First-principles data

According to r²SCAN ΔSCF, a random atom in glassy InGaZnO4 (non-defective) (remark: not checked against measurements; a learned potential made the glass) has a core-level Ga 2p binding-energy shift (relative to its element's mean in the defect-free film, mean over 16 sites) of 0.06 eV, a core-level Ga 2p binding-energy shift (relative to its element's mean in the defect-free film, lowest of 16 sites) of -0.27 eV, a core-level Ga 2p binding-energy shift (relative to its element's mean in the defect-free film, highest of 16 sites) of 0.65 eV, a scatter (1σ) of the core-level Ga 2p binding-energy shift (over 16 sites) of 0.25 eV, a core-level Ga 2p binding-energy shift (relative to its element's mean in the defect-free film, mean over the 8 sites where it's bonded to 4 O) of 0.08 eV and a core-level Ga 2p binding-energy shift (relative to its element's mean in the defect-free film, mean over the 7 sites where it's bonded to 5 O) of 0.02 eV.
According to LAK ΔSCF on r²SCAN geometries, a Ga atom (with a share of the trapped electrons; neighbours O at 1.95, 1.95, 2.04 and 2.05 Å; nearest metal Ga at 2.42 Å; 2.61 Å from the defect) at interstitial H (charge -1; as a hydroxyl; nearest metals Ga at 2.6 Å, Ga at 2.6 Å, Ga at 2.8 Å, Ga at 2.9 Å and Ga at 3.1 Å) in glassy Ga2O3 (remark: not checked against measurements; a learned potential made the glass; metals trap two of the electrons, and in HSE06 such forms are almost never as stable as charge +1; includes a lasting rearrangement of the glass; without the cell's charged background, about 0.2 eV higher per unit of positive charge) has a core-level Ga 2p binding-energy shift (relative to its element's mean in the defect-free film) of -0.73 eV.